First-principles data

According to RPBE on rescaled PBEsol geometries, a free-standing (100) slab, 0.78 nm thick, of cubic Pt in Fm-3m (4 atomic layers, 300 K, current along [011]) (remark: not checked against measurements) has a ballistic electrical conductance per unit width with a rigid -0.2 eV shift of the Fermi level of 15.5 G₀/nm, a ballistic electrical conductance per unit width with a rigid -0.1 eV shift of the Fermi level of 15.6 G₀/nm, a ballistic electrical conductance per unit width with a rigid +0.1 eV shift of the Fermi level of 14.5 G₀/nm and a ballistic electrical conductance per unit width with a rigid +0.2 eV shift of the Fermi level of 12.0 G₀/nm.

At the r2SCAN on HSE06 geometries level, the C interstitial complexed with a Ga substitutional in diamond cubic Si in Fd-3m (charge 0, spin 1/2, about C2v symmetry, nucleus: Si with 4 Si at 2.34 to 2.36 Å, 5.25 Å from the atom with the most spin, mean of 4 alike) shows an atomic spin population (Voronoi partitioning) of 0.013 electrons.

According to LAK ΔSCF on r2SCAN geometries, a Pt atom (bonded to 9 Pt at 2.70 to 2.92 Å; in the electrode's outer plane) in a stack of amorphous Al2O3 between Pt(111) electrodes (remark: atoms' shifts narrowly missed their lab check; one small model of the interface) has a ΔBE (Pt 4f, vs. electrode-interior mean) of -0.41 eV.

According to ωB97X-D3(BJ), gaseous MoO2EtCl⁻ (doublet, anion of: chloro(ethyl)dioxomolybdenum) has a distance from central Mo to ligand O of 1.713 angstrom, a distance from central Mo to ligand C of 2.138 angstrom, an interatomic distance d(Mo-Cl) of 2.382 angstrom, a C–Mo–Cl valence angle of 92 deg, a C–Mo–O valence angle of 105 deg and a Cl–Mo–O valence angle of 115 deg.

At the DD-PBE0 level, self-trapped holes (a peroxide at charge +2) in amorphous InGaZnO4 of low density (4.75 g/cm³) (Fermi level at the conduction band minimum, against the perfect film) (remark: a learned potential made the glass; not checked against measurements, and a related check on crystals missed) shows a standard deviation over sites at the top of the valence band of the formation energy (charge +2) of 0.25 eV.

At the r2SCAN+rVV10 level, the reaction O-H* + SiMe3(NEt2) → O-SiMe3* + HNEt2 (first ligand exchange) on SiO2(101) surface (α-cristobalite) bearing 4.9 OH/nm² as single silanols (1.63 nm² cell) (remark: this method missed its lab check on barriers; the saddle covers only part of the step) shows a transition-state energy relative to the adsorbed state of 0.60 eV, a transition state energy with respect to the isolated reactants of -0.42 eV, a reverse activation energy from the adsorbed products of 1.03 eV and an energetic span of the reaction path, desorption included (largest rise from any state to a later one) of 0.60 eV.

At the detailed balance with unit sticking on optB88-vdW//rev-vdW-DF2 level, SiHF3 adspecies on the Si termination of C54 TiSi2(111) (remark: the same calculation in rev-vdW-DF2 missed its lab check on binding energies; a pose with a barely broken bond is lower; some starts fell apart, so it may be short-lived) shows a log10 of the desorption rate constant in s⁻¹ at 200 °C of 12.9, a log10 of the desorption rate constant in s⁻¹ at 300 °C of 13.2 and a log10 of the desorption rate constant in s⁻¹ at 400 °C of 13.3.

According to ωB97X-D3(BJ), gaseous P(OMe)2⁻ (singlet, anion of: dimethoxophosphorus) has a zero-point energy correction of 2.279 eV.

At the rev-vdW-DF2//r2SCAN+rVV10 level, the reaction Hf* + TaF5(g) → [1 Ta in Hf's place, with 1 F adsorbed]* + HfF4(g) at a top Hf atom (originally bonded to 6 O) on bare monoclinic HfO2(-111) (1.31 nm² cell) (remark: not checked against measurements) shows a ΔE_conv of -0.67 eV.

According to r2SCAN+rVV10, the etch step (*N)2(*NH)ZrF + H2O(g) → (*N)2ZrF(OH)···*NH2 (H2O adding across the Zr-N back bond (to *NH); Zr in place of the reacting Si atom; the site also has a dative bond to *NH) on (0001)-oriented β-Si3N4 covered by NH2 and NH species at respective areal densities of 6.0 and 6.0 per nm² (1.50 nm² cell) has a ZPE correction to Ea (adsorbed state → TS) of -0.09 eV, a change in zero-point energy from the separated reactants to the transition state of 0.04 eV, a zero-point contribution to the adsorption energy of the reactant of 0.14 eV and a ZPE(product) − ZPE(separated reactants) of 0.14 eV.

At the r2SCAN meta-GGA level, a free-standing (100) slab, 1.1 nm thick, of cubic Mo in Im-3m (7 atomic layers, with 10.1 F atoms/nm² adsorbed in an ordered layer on the top face, 300 K, current along [011]) (remark: not checked against measurements; its moments are unsure; a lower magnetic state may have been missed; for the clean film: magnetic here, unlike the bulk, perhaps spuriously; for the clean film: functionals differ widely on its moments) shows a ballistic conductance ratio G/G_clean (same crystallographic direction) of 0.903.

According to harmonic transition-state theory on optB88-vdW//rev-vdW-DF2, the surface reaction HN(CH3)2* → N(CH3)2* + H* on the Al-terminated γ-TiAl(110) surface (remark: the same calculation in rev-vdW-DF2 missed its lab check on barriers) has a log10 kf(200 °C) in s⁻¹ of 4.2, a log10 kf(300 °C) in s⁻¹ of 5.8, a log10 kf(400 °C) in s⁻¹ of 7.0, a log10 of the reverse reaction rate per site in s⁻¹ at unit coverages and 300 °C of 1.5 and a reactive sticking coefficient at 300 °C (log10) of -1.4.

At the LAK on r2SCAN geometries level, an O atom (bonded to 1 In and 3 Zn; to 1 In and 4 Zn without the defect; 1.92 Å from the defect) at an O vacancy (charge +2; the missing O was bonded to 4 Zn; nearest metals Zn at 1.9 Å, Zn at 2.0 Å, Zn at 2.1 Å, Zn at 2.5 Å and Zn at 2.9 Å) in amorphous In-Zn oxide (In:Zn = 1:5) (remark: such values missed their lab check; a learned potential made the glass; the sign means little, as η is near 1) shows a ¹⁷O QCC (C_Q) of 1.65 MHz.

At the rev-vdW-DF2 level, cyclo[C(C)CCHCHCHCH] adsorbed on Ru(10-15) shows a nearest surface Ru distance from adsorbate C of 1.98 angstrom and a length of the longest C-C bond within the adsorbed species of 1.48 angstrom.

At the PBEsol ΔSCF on r2SCAN+rVV10 geometries level, a C atom (in C5H5; bonded to H and 2 C, and to Rh of the surface; one of 5 alike) of the adsorbed product of the step RuCp2 → Ru(C5H5)* + C5H5* on bare (111)-oriented rhodium surface (coverage 1.01 per nm²) (remark: not checked against measurements; the product may have lower forms) shows a vacuum-referenced C 1s binding-energy shift (work function of the adsorbate-free surface added) vs. C bonded to H, 2 C and Ru in gas-phase bis(cyclopentadienyl)ruthenium of -0.62 eV.

At the LC-ωPBE-D3(BJ)/SMD//B3LYP-D4 level, Si–Si bond scission in SiH(SiH3)2-SiH3 (Si cluster model) by aqueous F⁻ in the presence of NH4⁺ (3 further explicit waters, etchant at 1 mol/L, its parts already together, associative path) (remark: this method missed its lab check) shows a Gibbs free energy of association of the separated reactants into the reactant complex at 25 °C of 25.9 kJ mol⁻¹, a G_rel of the 1st TS (forming Si–F bond, 25 °C, zero at separated reactants) of 76.7 kJ mol⁻¹, a Gibbs free energy of the first intermediate (adduct) relative to the separated reactants at 25 °C of 69.3 kJ mol⁻¹, a Gibbs energy of the second transition state relative to the separated reactants (Si-O forms and Si-Si breaks, 25 °C) of 140.0 kJ/mol, a free energy of intermediate 2, with the bond cleaved and a new group on the centre, relative to the isolated reactants at 25 °C of 137.6 kJ mol⁻¹ and a free energy of the H-transfer transition state TS3 relative to the isolated reactants at 25 °C of 131.6 kJ mol⁻¹.

At the B2GP-PLYP-D3(BJ)//ωB97X-D3(BJ) level, the gas-phase dissociative electron attachment e⁻ + n-C3F7OCH3 → n-C3F7⁻ + OCH3 (parent molecule: heptafluoropropyl methyl ether) (remark: not checked against measurements) shows a thermochemical threshold Eth(0 K) of 2.28 eV.

At the ωB97X-D3(BJ) level, gaseous MgHEt (name: ethylhydridomagnesium) shows a Mg Hirshfeld charge of 0.59 e, a Hirshfeld charge on the terminal H atom bonded to the central Mg of -0.26 e and a net Hirshfeld charge on the Et ligand of -0.32 e.

At the scalar-relativistic PBE0 level, an isolated Ni⁰–Te⁰ atom pair (lowest electronic state found, relative to the separate atoms) (remark: not checked against measurements) shows an interaction energy at a separation of 0.7 Å of 670.5 eV, an interaction energy at a separation of 0.8 Å of 410.8 eV, an interaction energy at a separation of 0.9 Å of 255.8 eV, an interaction energy at a separation of 1 Å of 156.7 eV, an interaction energy at a separation of 1.1 Å of 96.29 eV and an interaction energy at a separation of 1.2 Å of 60.34 eV.

At the RPBE//r2SCAN+rVV10 level, the etch step (*C)3SiH + HF(g) → (*C)3SiF + H2(g) (HF replacing H) on H-terminated 4H-SiC(0001) (one H per surface Si atom) (0.98 nm² cell) (remark: not checked against measurements; on the hexagonally stacked one of this polytype's two terraces) shows an energy change on adsorption of the intact reactant (negative if bound) of 0.01 eV, a relative energy of the separated products (separated reactants = 0) of -1.12 eV, a reaction energy from separated reactants to adsorbed products of -1.14 eV and an E_des of the gaseous product of 0.01 eV.

According to transition-state theory on r2SCAN+rVV10 with RPBE's prefactor, a single Ru adatom on Co(0001) with Ni in a quarter of its top layer (remark: not checked against measurements; the added element's arrangement is assumed) has a Γ_hop per path in the easiest direction at 25 °C of 7.9e+09 s⁻¹, a Γ_hop per path in the easiest direction at 100 °C of 2.4e+10 s⁻¹ and a Γ_hop per path in the easiest direction at 250 °C of 8.2e+10 s⁻¹.

According to HSE06 on r2SCAN geometries, a Ga atom (bonded to 4 O; 3.95 Å from the defect) at an O vacancy holding two H (charge +2; as one H on metal and a hydroxyl; the missing O was bonded to 2 Ga and 1 Zn; nearest metals Ga at 1.8 Å, Zn at 1.9 Å, Ga at 2.0 Å, Ga at 3.2 Å and Ga at 3.4 Å) in amorphous In-Ga-Zn-O (In:Ga:Zn = 1:1:4) (remark: such values missed their lab check; a learned potential made the glass) has a ⁷¹Ga NMR quadrupolar coupling parameter C_Q of -26.8 MHz.

According to HISS, a Si dangling bond (backed by three Si, a model of the Pb1 centre) with added CH3 near the interface of SiO2 on (001)-oriented Si (0.7 Å into the Si from interface 2) (remark: one site in one model; the site was built around H, so may be tight; a lower structure may be missing; not checked against measurements) has an energy released on binding a free CH3 radical (positive if bound), charge 0 throughout of 2.90 eV, a binding energy (positive if bound) relative to a free CH3 radical (Fermi level at the VBM of Si) of 2.90 eV, a binding energy (positive if bound) relative to a free CH3 radical (Fermi level at mid-gap of Si) of 2.90 eV and a binding energy (positive if bound) relative to a free CH3 radical (Fermi level at the CBM of Si) of 2.78 eV.

According to scalar-relativistic r2SCAN, an isolated Si⁰–Mo⁰ atom pair (lowest electronic state found, spin-unrestricted) has a total spin squared ⟨S²⟩ at an interatomic distance of 1.1 Å of 2.01, a total spin squared ⟨S²⟩ at an interatomic distance of 1.2 Å of 2.01, a total spin squared ⟨S²⟩ at an interatomic distance of 1.3 Å of 6.02, a total spin squared ⟨S²⟩ at an interatomic distance of 1.4 Å of 6.02, a total spin squared ⟨S²⟩ at an interatomic distance of 1.5 Å of 6.03 and a total spin squared ⟨S²⟩ at an interatomic distance of 1.6 Å of 6.04.

At the r2SCAN with HSE06 band edges level, Mg on Al's site in zinc-blende AlAs in F-43m (remark: a further charge may be stable; this method missed its lab check) shows a maximum stable charge state of 0.00 e and a q_min (lowest stable charge state) of -1 e.

According to DD-RSH-CAM, an In atom occupying a Cd lattice site in wurtzite CdS in P6_3mc (remark: this method missed its lab check) has a maximum stable charge state of 1 e and a q_min (lowest stable charge state) of 0.00 e.

According to HSE06 hybrid DFT, orthorhombic B3NiW3 in Cmcm (r2SCAN structure, axes a < b < c) has an areal ballistic conductance for transport normal to the (001) plane of 0.466 ×10¹⁵ S/m², an areal ballistic conductance for transport normal to the (100) plane of 0.459 ×10¹⁵ S/m², an areal ballistic conductance for transport normal to the (010) plane of 0.527 ×10¹⁵ S/m², an areal ballistic conductance for transport normal to the (110) plane of 0.472 ×10¹⁵ S/m², an areal ballistic conductance for transport normal to the (101) plane of 0.461 ×10¹⁵ S/m² and an areal ballistic conductance for transport normal to the (011) plane of 0.532 ×10¹⁵ S/m².

According to r2SCAN meta-GGA, the N interstitial in monoclinic Ga2O3 (net spin 1 μB at charge +2 and 2 μB at charge +1, in a metastable form at charge +2) (remark: from an extrapolated curve; such values missed their lab check) has a Franck–Condon relaxation energy in charge state +2 after a vertical transition from charge state +1 of 1.25 eV and a Huang–Rhys S of the final charge state +2 after a vertical transition at the geometry of charge state +1 of 48.

At the RPBE//rev-vdW-DF2 level, Co–ring bond cleavage in Co(cyclo[CCHCHCHCH])(CO)2* yielding Co(CO)2* and cyclo[CCHCHCHCH]* on an Al/Co-terminated CoAl(110) slab (remark: this method puts whole depositions too far uphill) shows a reaction energy with each species adsorbed separately of 0.51 eV.

At the optB88-vdW//rev-vdW-DF2 level, SiClCH3* dissociation to CH3* + SiCl* over the Ru/Si-terminated CsCl-type RuSi(110) slab (remark: not checked against measurements) shows a reaction energy with each species adsorbed separately of 0.80 eV.

At the DFT-LDA level, wurtzite-structure AlN containing 16.7 at.% magnesium and 16.7 at.% titanium relative to total cations ((0001) film at +1% biaxial strain, one quasi-random Al32Mg8Ti8N48 cell, single domain) (remark: not checked against measurements) shows an elastic constant C11 of 314 GPa, an elastic constant C12 of 137 GPa, an elastic constant C13 of 126 GPa, an elastic constant C33 of 206 GPa and an elastic constant C44 of 103 GPa.

At the ωB97X-D3(BJ) level, the reactant complex of the gas-phase abstraction Ni(tmeda)Cl2 + CH3 → Ni(CH3N(CH2)CH2CH2N(CH3)CH3)Cl2 + CH4 (doublet; tmeda: tetramethylethylenediamine) (remark: spin-contaminated) shows a S_rel (298 K, 1 bar, separated reactants as zero) of -169.2 J/(mol K), a d(Ni–C) of the additional bond between the reactants of 1.98 angstrom, a Ni-C Mayer bond order (extra bond between the reactants) of 0.87, a Hirshfeld charge of the first reactant fragment of 0.00 e and an excess of spin-up over spin-down electrons on the first reactant's atoms of 1.29.